[HSE06] 1T-HfS2 (P-3m1), titanium interstitial defect (Ti_i) (remark: the guest may have taken a host atom's site): distance from the Ti atom to its nearest neighbour, S (charge +4) = 2.31 Å